Calculated properties

## Cd4GeSe6 in Cc
DFT-r2SCAN results
lattice thermal conductivity in its best direction at 300 K by the Boltzmann equation in r2SCAN: 1.03 W/(m K)

## HgMgTe2 in R3m
DFT-r2SCAN results
lattice thermal conductivity in its best direction at 300 K by the Boltzmann equation in r2SCAN: 2.01 W/(m K)
mean lattice thermal conductivity with one isotope of each element at 300 K by the Boltzmann equation in r2SCAN: 1.80 W/(m K)
share of the heat-carrying phonons' scattering that is by four-phonon collisions at 300 K by the Boltzmann equation in r2SCAN: 31.1 %
free path beyond which half of the heat is carried at 300 K by the Boltzmann equation in r2SCAN: 22.6 nm
lattice thermal conductivity along a at 300 K by the Boltzmann equation in r2SCAN: 2.01 W/(m K)
lattice thermal conductivity along b at 300 K by the Boltzmann equation in r2SCAN: 2.01 W/(m K)

## chalcopyrite-type CuN2P
DFT-r2SCAN results
lattice thermal conductivity in its best direction at 300 K by the Boltzmann equation in r2SCAN: 16.97 W/(m K)

## CaGa2S4 in Cccm
DFT-r2SCAN results
lattice thermal conductivity in its best direction at 300 K by the Boltzmann equation in r2SCAN: 5.44 W/(m K)

## KMgAs in P4/nmm
DFT-r2SCAN results
lattice thermal conductivity in its best direction at 300 K by the Boltzmann equation in r2SCAN: 5.79 W/(m K)

## Al5As3S3 in Cm, temperature: 300, grain: 20
DFT-r2SCAN results
lattice thermal conductivity in its best direction at 300 K by the Boltzmann equation in r2SCAN: 22.60 W/(m K)
mean lattice thermal conductivity with one isotope of each element at 300 K by the Boltzmann equation in r2SCAN: 20.69 W/(m K)
share of the heat-carrying phonons' scattering that is by four-phonon collisions at 300 K by the Boltzmann equation in r2SCAN: 6.4 %
free path beyond which half of the heat is carried at 300 K by the Boltzmann equation in r2SCAN: 221.4 nm
lattice thermal conductivity along a at 300 K by the Boltzmann equation in r2SCAN: 21.90 W/(m K)
lattice thermal conductivity along b at 300 K by the Boltzmann equation in r2SCAN: 18.19 W/(m K)

## Al4GaSb5 in Imm2
DFT-r2SCAN results
lattice thermal conductivity in its best direction at 300 K by the Boltzmann equation in r2SCAN: 43.37 W/(m K)

## N4SiSnZn2 in Pmn21
DFT-r2SCAN results
lattice thermal conductivity in its best direction at 300 K by the Boltzmann equation in r2SCAN: 42.03 W/(m K)

## LiN3Si2 in Cmc21
DFT-r2SCAN results
lattice thermal conductivity in its best direction at 300 K by the Boltzmann equation in r2SCAN: 70.14 W/(m K)

## K2O2Pt in Immm
r2SCAN+rVV10 results
lattice thermal conductivity in its best direction at 300 K by the Boltzmann equation in r2SCAN: 34.38 W/(m K)

## Al2BeN4Si in I-42m
DFT-r2SCAN results
lattice thermal conductivity in its best direction at 300 K by the Boltzmann equation in r2SCAN: 118.41 W/(m K)

## marcasite-type OsTe2
DFT-r2SCAN results
lattice thermal conductivity in its best direction at 300 K by the Boltzmann equation in r2SCAN: 38.82 W/(m K)

## Bi2In4S9 in P-3c1
DFT-r2SCAN results
lattice thermal conductivity in its best direction at 300 K by the Boltzmann equation in r2SCAN: 2.01 W/(m K)

## In4O12Sn3 in P-1
DFT-r2SCAN results
lattice thermal conductivity in its best direction at 300 K by the Boltzmann equation in r2SCAN: 4.73 W/(m K)

## calcite-type GaBO3 in R-3c
DFT-r2SCAN results
lattice thermal conductivity in its best direction at 300 K by the Boltzmann equation in r2SCAN: 17.51 W/(m K)

## MnPt2Se6 in P-31m, temperature: 300
r2SCAN+rVV10 results
remark: without scattering by electrons or spins
lattice thermal conductivity in its best direction at 300 K by the Boltzmann equation in r2SCAN: 19.65 W/(m K)
mean lattice thermal conductivity with one isotope of each element at 300 K by the Boltzmann equation in r2SCAN: 14.16 W/(m K)
lattice thermal conductivity along a at 300 K by the Boltzmann equation in r2SCAN: 19.65 W/(m K)
lattice thermal conductivity along b at 300 K by the Boltzmann equation in r2SCAN: 19.65 W/(m K)
lattice thermal conductivity along c at 300 K by the Boltzmann equation in r2SCAN: 2.17 W/(m K)